Calculated properties

compound & space group & functional & zero-point shift of the gap [meV] & shift of the gap at 300 K from the static crystal's [meV] & change of the gap with temperature near 300 K [meV/K] \\
\hline
ordered Sr0.5Ca0.5F2 & P4/mmm & PBEsol's harmonic phonons, and in part a learned potential's expansion of a structure that it relaxed and DFT didn't & -743 & -1047 & -1.850 \\